First-principles data

[B2GP-PLYP-D3(BJ)//ωB97X-D3(BJ)] gas-phase dissociative electron attachment e⁻ + Bi(OMe)2 → Bi(OMe) + OCH3⁻ (remark: not checked against measurements): thermochemical threshold energy at 0 K = 0.74 eV
[r²SCAN-D4//ωB97X-D3(BJ)] gas-phase dissociative ionization e⁻ + BH2(SMe) → BH(SMe) + H⁺ + 2 e⁻ (remark: not checked against measurements): thermochemical threshold energy at 0 K = 17.78 eV
[B2GP-PLYP-D3(BJ)//ωB97X-D3(BJ)] gas-phase ion-pair formation e⁻ + SbCl2(OMe) → SbCl(OMe)⁺ + Cl⁻ + e⁻ (remark: not checked against measurements): thermochemical threshold energy at 0 K = 7.54 eV
[PBE0-D3(BJ)//ωB97X-D3(BJ)] appearance of I⁺ from gaseous GeI4 under electron impact (co-products: GeI3 + 2 e⁻) (remark: not checked against measurements): thermochemical threshold energy at 0 K = 12.64 eV